r2SCAN shifted to the HSE06 gap predicts that Cu4O(PO4)2 [Pnma] has a refractive index at 589 nm (along a) of 2.01, a refractive index at 589 nm (along b) of 1.92 and a refractive index at 589 nm (along c) of 1.83. r2SCAN shifted to the HSE06 gap predicts that Na2ZnGe2S6 [Cc] has a refractive index at 589 nm (at 38° from a) of 2.21, a refractive index at 589 nm (at 49° from c) of 2.24 and a refractive index at 589 nm (along b) of 2.25. r2SCAN shifted to the HSE06 gap predicts that RbCr3S5 [C2/m] has a refractive index at 589 nm (at 7° from a) of 2.94, a refractive index at 589 nm (nearly perpendicular to the ab plane) of 3.03 and a refractive index at 589 nm (along b) of 3.17. r2SCAN+rVV10 shifted to the HSE06 gap predicts that K3Y3USe8 [R-3m] has a refractive index at 589 nm (across c) of 2.31 and a refractive index at 589 nm (along c) of 2.12. r2SCAN+rVV10 shifted to the HSE06 gap predicts that CeS3 [Cmcm] has a refractive index at 589 nm (along a) of 3.09, a refractive index at 589 nm (along b) of 2.78 and a refractive index at 589 nm (along c) of 3.85. r2SCAN shifted to the HSE06 gap gives RbAsO2 [Pbcm] a refractive index at 589 nm (along a) of 1.70, a refractive index at 589 nm (along b) of 1.83 and a refractive index at 589 nm (along c) of 1.81. r2SCAN+rVV10 shifted to the HSE06 gap predicts that C10H12La2O16 [P21/c] has a refractive index at 589 nm (at 16° from c) of 1.59, a refractive index at 589 nm (along b) of 1.69 and a refractive index at 589 nm (at 31° from a) of 1.72. r2SCAN+U shifted to the HSE06 gap gives NaGeWO5 [C2/c] a refractive index at 589 nm (along c) of 1.52, a refractive index at 589 nm (perpendicular to the bc plane) of 2.14 and a refractive index at 589 nm (along b) of 2.18.